[r2SCAN+rVV10] TiV (P21/m): volume = 15.7 Å³/atom
[HSE06 hybrid DFT] BaY2Si2O7F2 (P-1): calculated E_g (direct) = 6.93 eV, bandgap calculated with spin–orbit coupling (SOC) = 6.93 eV
[r2SCAN meta-GGA] Pb4SnTeS4 (R3m), V_S× defect, S-rich: defect formation enthalpy ΔH_f = 2.20 eV
[r2SCAN+rVV10] Ta2Te2Se (C2/m): shear modulus = 27 GPa, E-modulus = 68 GPa
[r2SCAN+rVV10] AgH2As3O9 (P-1): crystal density = 4.59 g cm⁻³, decomposition energy (negative if stable) = 4 meV/atom, energy of cohesion = 4.00 eV per atom
[r2SCAN meta-GGA] HoIrSn (P-62m): shear modulus = 47 GPa, E-modulus = 125 GPa
[r2SCAN meta-GGA] La2MnVO6 (P21/c): formation enthalpy = -3.13 eV per atom
[r2SCAN meta-GGA] Hf5MnSb2 (I4/mcm): formation enthalpy = -0.45 eV per atom
[r2SCAN+rVV10, against HSE06's band edges] CuAu-I InAlAs2, Cd_Al defect: energy of the defect's acceptor level (E_VBM = 0) = 0.07 eV, deepest defect level measured from the nearest band edge = 0.07 eV
[r2SCAN+rVV10] Na3TlAg2O6 (C2/m): shear modulus = 38 GPa, E-modulus = 99 GPa
[r2SCAN+rVV10] RbLiPbF6 (P-31c): B_0 = 29 GPa
[r2SCAN meta-GGA] MgIn2GeN4 (Pc): crystal density = 5.87 g cm⁻³, decomposition energy (negative if stable) = 12 meV/atom, energy of cohesion = 4.10 eV per atom
[r2SCAN meta-GGA] Ni7Si (Fm-3m): B_0 = 227 GPa
[HSE06 hybrid DFT] MgV2O5 (Cmcm): largest site-resolved magnetic moment = 0.69 μB, μ_0M = 0.00 T, energy of the lowest non-ferromagnetic order relative to the ferromagnetic state = -7 meV per magnetic atom
[r2SCAN, against HSE06's band edges] alpha-bismuth niobate, Ge_Bi defect: donor ionization energy ΔE_D from the conduction band edge = 2.32 eV, energy of the defect's acceptor level (E_VBM = 0) = 2.04 eV, deepest defect level measured from the nearest band edge = 2.04 eV
[the study of a defect in HSE06 (with r2SCAN's lattice and size correction)] Y2MoO6 (C2/c), Nb on Y's site: deepest defect level from the nearest band edge (HSE06) = 0.83 eV
[r2SCAN meta-GGA] In2Te2S (Imm2): shear modulus = 12 GPa, E-modulus = 30 GPa
[HSE06 hybrid DFT] Gd5Y3O12 (I212121): calculated bandgap = 5.33 eV
[PBE0] SrMg2(PO4)2 (P-3), spin polarization neglected: formation enthalpy = -2.85 eV per atom
[r2SCAN meta-GGA] BeSe (P63/mmc): calculated E_g (direct) = 3.00 eV, bandgap calculated with spin–orbit coupling (SOC) = 0.73 eV; vs experiment: BeSe (F-43m): band gap = 4.2 eV; BeSe (zincblende, F-43m): smallest direct gap = 5.5 eV (direct gap at zone centre)
[r2SCAN meta-GGA] Sr2Bi2O2S3 (C2/m), (20-1) surface: surface energy γ = 0.34 J/m^2
[r2SCAN meta-GGA] LuCu2Si2 (I4/mmm): shear modulus = 79 GPa, E-modulus = 196 GPa
[r2SCAN+rVV10] potassium metatitanate (Cmcm): shear modulus = 30 GPa, E-modulus = 77 GPa
[HSE06 hybrid DFT] BaCaIn4Se8 (Fddd): volume = 30.0 Å³/atom
[r2SCAN+rVV10] scrutinyite (lead dioxide): B_0 = 125 GPa; vs experiment: bulk modulus = 141 GPa (II)
[r2SCAN meta-GGA] Y7MgZr8N16 (P-1): crystal density = 6.40 g cm⁻³, decomposition energy (negative if stable) = 14 meV/atom, energy of cohesion = 6.69 eV per atom, DOS at E_F = 0.23 per eV per atom
[r2SCAN meta-GGA] antifluorite magnesium germanide: volume = 21.5 Å³/atom
[r2SCAN meta-GGA] Pd4Cu (I4/m): calculated bandgap = 0.00 eV
[r2SCAN+rVV10] indium germanate (P21/c): net spin moment = 0.00 μB/atom
[r2SCAN meta-GGA] BaCaGaF7 (P2/c): formation enthalpy = -3.75 eV per atom
[HSE06 hybrid DFT] MgZnSi2P4 (I-4): volume = 20.0 Å³/atom
[r2SCAN meta-GGA] Cu6Al5 (Cmmm): B_0 = 124 GPa